Simulation summary

Task: estimate the HSE06 result for a (110)-cut slab of InAgAuY (approximately 10 Å thick, with Pd on the outermost Ag sites).
Answer: calculated energy band gap 0.00 eV

Task: estimate the HSEsol result for K2NiF4-type Ca2SiO4.
Answer: calculated energy band gap 6.04 eV

Task: estimate the HSE06 result for a (101)-cut slab of Ru5TaSi4 (about 9 Å thick, orientation given in the ordered crystal's axes, with cobalt in place of the outermost ruthenium).
Answer: calculated energy band gap 0.00 eV

Q: What does M06-2X give for AlIn4P3As2 [I-4m2]?
A: The calculated energy band gap is 3.66 eV.

Task: estimate the AM05 result for the ZrTl2F6(10-10) surface [P-3m1] (d_slab = 15.8 Å).
Answer: calculated energy band gap 5.27 eV

Q: What does PBEsol give for the delta-Al3Pd2(10-10) surface (d_slab = 7.3 Å)?
A: The calculated energy band gap is 0.00 eV.

Task: estimate the r2SCAN result for the (100) surface of HCdOF [Pmn21] (12.1 Å film).
Answer: calculated energy band gap 2.70 eV

Q: What does HSE06 give for the (10-10) surface of Mn5Ir [P-62m] (15.1 Å film)?
A: The calculated energy band gap is 0.00 eV.

Task: estimate the HSE06 result for FeSn4 [P4/mcc].
Answer: calculated energy band gap 0.00 eV

Task: estimate the HISS result for the inverse Heusler CoFe2Si(110) surface (d_slab = 5.9 Å).
Answer: calculated energy band gap 0.00 eV

Q: What does HISS+SOC give for the double perovskite CaBa2TeO6(110) surface (d_slab = 11.8 Å)?
A: The calculated energy band gap is 4.52 eV.

Task: estimate the HISS result for a (10-10)-cut slab of Ni5Mn (film thickness ca. 7 Å, Miller–Bravais indices {11-20} in the hexagonal parent, Co substitution at the outermost Ni positions).
Answer: calculated energy band gap 0.00 eV

Task: estimate the r2SCAN result for the ZrLaSbO6(11-20) surface [P312] (d_slab = 8.1 Å).
Answer: calculated energy band gap 3.15 eV

Q: What does TASK give for the (100) surface of Pd2Ni [C2/m] (9.8 Å film)?
A: The calculated energy band gap is 0.00 eV.

Q: What does HSE06+D3 give for a nanosheet of BiScTe3 [R3m] (1 monolayer)?
A: The calculated energy band gap is 1.84 eV.

Q: What does MGGAC give for In3ScO6 [R-3]?
A: The calculated energy band gap is 2.82 eV.

Task: estimate the HSE06 result for Al4La3Ge2 [C2/m].
Answer: calculated energy band gap 0.00 eV

Task: estimate the SCAN+rVV10 result for Al2Rh6B [Fm-3m].
Answer: calculated energy band gap 0.00 eV

Task: estimate the HSE06 result for MoHfO5 [C2/c] (remark: doubtful: it relaxed to a cell whose proportions differ from the given one's by over 8%).
Answer: calculated energy band gap 3.66 eV

Task: estimate the HSE06 result for the GaZnTiZr(100) surface [I-4m2] (d_slab = 8.3 Å).
Answer: calculated energy band gap 0.00 eV

Task: estimate the HSE12s result for a (100) film of CaLa2Pd (about 11 Å thick (on the ordered crystal's own axes), with Ba for the outermost Ca).
Answer: calculated energy band gap 0.00 eV

Task: estimate the r2SCAN result for TaYO4 [Pmn2_1].
Answer: calculated energy band gap 3.62 eV
In the lab, TaYO4 (phase not stated) shows an optical gap of 5.2 eV (luminescence excitation spectrum).

Task: estimate the HSE06 result for a (010)-cut slab of SnPbCa2O6 (about 12 Å thick, orientation given in the ordered crystal's axes, with selenium in place of the outermost oxygen).
Answer: calculated energy band gap 1.73 eV

Q: What does BLYP give for the Al3NiCa3Si2(10-10) surface [P-62m] (d_slab = 11.8 Å)?
A: The calculated energy band gap is 0.00 eV.